Simulation summary

* HfSe$_{2}$Te$_{4}$Zr$_{2}$ [Cm, #8], 2D sheet, 1L: rVV10 ΔH$_{f}$ -0.86 eV atom⁻¹
* Co$_{3}$Fe$_{2}$ [R$\bar{3}$m, #166]: r2SCAN (remark: not the ground state; doubtful: it includes the strain energy of another functional's geometry) ΔH$_{f}$ 0.05 eV atom⁻¹
* AgNiSc$_{2}$ [P4/mmm, #123]: HSE06 (remark: doubtful: it includes the strain energy of another functional's geometry) ΔH$_{f}$ -0.39 eV atom⁻¹
* Co$_{3}$Fe$_{2}$Ni$_{4}$ [C2/m, #12]: TM (remark: doubtful: it includes the strain energy of another functional's geometry) ΔH$_{f}$ -0.02 eV atom⁻¹
* Ag$_{4}$CdGe$_{2}$S$_{7}$ [Cc, #9]: PET-OMat-S (machine-learned potential) ΔH$_{f}$ -0.30 eV atom⁻¹
* AsIn$_{4}$NSb$_{2}$ [Pm, #6]: PBEsol ΔH$_{f}$ 0.06 eV atom⁻¹
* Ca3SO5 [Imm2]: HSE06 ΔH$_{f}$ -1.89 eV atom⁻¹
* CdPb$_{4}$SSe$_{2}$Te$_{2}$ [Cm, #8]: SevenNet-0 (machine-learned potential) ΔH$_{f}$ -0.48 eV atom⁻¹
* ordered In$_{0.75}$Al$_{0.25}$As$_{0.5}$Sb$_{0.5}$ [R3m, #160]: PBEsol ΔH$_{f}$ -0.11 eV atom⁻¹
* AgIn$_{2}$Pd$_{2}$Sc [I4mm, #107]: r2SCAN ΔH$_{f}$ -0.53 eV atom⁻¹
* Fr$_{2}$Te$_{3}$ [Cmc2$_{1}$, #36]: r2SCAN ΔH$_{f}$ -0.87 eV atom⁻¹
* ordered W$_{0.75}$Mo$_{0.25}$ [I4/mmm, #139]: HSE06 (remark: doubtful: it includes the strain energy of another functional's geometry) ΔH$_{f}$ 0.00 eV atom⁻¹
* Al$_{3}$NiPt$_{2}$Zr$_{3}$ [P$\bar{6}$2m, #189]: MACE-MPA-0 (machine-learned potential) ΔH$_{f}$ -0.92 eV atom⁻¹
* Mg$_{3}$Ru [I4/mmm, #139]: HSE06 (remark: doubtful: it includes the strain energy of another functional's geometry) ΔH$_{f}$ 0.02 eV atom⁻¹
* Ca2RuSi2 [C2/m]: PET-MAD-S 1.6 (machine-learned potential) ΔH$_{f}$ -0.61 eV atom⁻¹
* PdCu2Sn2 [P-6m2]: r²SCAN+SOC ΔH$_{f}$ -0.08 eV atom⁻¹
* Ga$_{6}$N$_{5}$P [R3, #146]: PET-OMat-S+D3(BJ) (machine-learned potential) ΔH$_{f}$ -0.45 eV atom⁻¹
* Hf$_{2}$S$_{5}$SeZr [Cm, #8]: r2SCAN (remark: doubtful: it includes the strain energy of another functional's geometry) ΔH$_{f}$ -1.79 eV atom⁻¹
* Ge$_{3}$Nb$_{2}$Ta$_{3}$Ti [R3, #146]: HSE06 ΔH$_{f}$ -0.04 eV atom⁻¹
* N$_{2}$VZr$_{2}$ [C2/m, #12]: MACE-MPA-0 (machine-learned potential) ΔH$_{f}$ -1.33 eV atom⁻¹
* HfIr$_{2}$Zn [Fm$\bar{3}$m, #225]: r2SCAN ΔH$_{f}$ -0.80 eV atom⁻¹
* ordered SnS$_{0.5}$Te$_{0.5}$ [Pmc2$_{1}$, #26]: SCAN+rVV10 ΔH$_{f}$ -0.32 eV atom⁻¹
* Pb7Sn2 [P-31m]: HSE06 (remark: doubtful: it includes the strain energy of another functional's geometry) ΔH$_{f}$ 0.04 eV atom⁻¹
* Ni3Cu2Al [P-3m1]: r²SCAN+rVV10 ΔH$_{f}$ -0.23 eV atom⁻¹